## triclinic Ba4Zn4P2BiSbO2 in P1
PBEsol results
remark: doubtful: it relaxed to a cell whose proportions differ from the given one's by over 8%
formation energy: -1.13 eV per atom

## triclinic TaMo4Se10 in P1, two-dimensional (2D) nanosheet, thickness 1 layer
rev-vdW-DF2 results
remark: doubtful: it includes the strain energy of another functional's geometry
formation energy: -0.60 eV per atom

## CuFeSb in R3m
SOGGA results
remark: doubtful: it includes the strain energy of another functional's geometry
formation energy: 0.09 eV per atom

## trigonal Sc2AuGa3 in P3m1
r²SCAN-L results
remark: doubtful: it includes the strain energy of another functional's geometry
formation energy: -0.65 eV per atom

## cubic ScAuAgGa in F-43m
vdW-DF results
remark: doubtful: it includes the strain energy of another functional's geometry
formation energy: -0.40 eV per atom

## monoclinic Al6NAsSb4 in C2
r²SCAN+D3(BJ)-ATM results
formation energy: -0.31 eV per atom

## triclinic ordered Zn0.25Cd0.75Te in P1
PBEsol results
formation energy: -0.26 eV per atom

## rhombohedral LiBa3SrBi3O12 in R-3m
MACE-MPA-0+D3(BJ) (machine-learned potential) results
formation energy: -2.02 eV per atom

## monoclinic barium bismuth oxyborate in C2/m
r²SCAN results
formation energy: -2.38 eV per atom

## monoclinic FeCo3B4 in Pm
r²SCAN+rVV10 results
formation energy: -0.28 eV per atom

## trigonal SrLa2 in P-3m1
PBEsol results
formation energy: 0.10 eV per atom

## tetragonal TiTa4Nb5 in P4/mmm
r²SCAN+SOC results
remark: doubtful: it includes the strain energy of another functional's geometry
formation energy: 0.02 eV per atom

## tetragonal LuScNiGa in I4/mmm
PBEsol results
formation energy: -0.54 eV per atom

## tetragonal WCoGe2Si2 in P4/mmm
HSE06 results
formation energy: 0.06 eV per atom

## orthorhombic ScSe5 in Cmcm
rVV10 results
formation energy: -0.58 eV per atom

## monoclinic Cu4Al2InGaO8 in C2/m
RPA@r²SCAN results
formation energy: -1.88 eV per atom

## Mg2InCuAl3Ge2 in Amm2
MS-PBEl results
formation energy: -0.10 eV per atom

## CaBiO3 in R3
PBEsol results
formation energy: -1.93 eV per atom

## tetragonal Mg2Zn2Al in P4/mbm
HSE06 results
remark: doubtful: it includes the strain energy of another functional's geometry
formation energy: -0.01 eV per atom

## cubic Laves phase NbCr2
rSCAN results
remark: doubtful: it includes the strain energy of another functional's geometry
formation energy: 0.16 eV per atom
experimental value: formation enthalpy = -5 kcal/mol (298 K)

## Mg4Rh8Al3Si in Pm-3m
MS-B86bl results
remark: doubtful: it includes the strain energy of another functional's geometry
formation energy: -0.86 eV per atom

## SnSe3 in P21/m
rMS-RPBEl results
remark: doubtful: it relaxed to a cell whose proportions differ from the given one's by over 8%
formation energy: -0.06 eV per atom

## orthorhombic CdSiN2 in Pna21
r²SCAN+SOC results
remark: doubtful: it includes the strain energy of another functional's geometry
formation energy: -0.73 eV per atom

## Sc4ZrTi6Mn5P8 in Cmm2
SevenNet-l3i5 (machine-learned potential) results
formation energy: -1.00 eV per atom